Computed values

According to ωB97X-D3(BJ), gaseous AsH(NEt2)2 (name: bis(diethylamino)arsine) has an As Hirshfeld charge of 0.24 e, a Hirshfeld charge on the terminal H atom bonded to the central As of -0.03 e and a Hirshfeld charge on each diethylamido ligand of -0.11 e.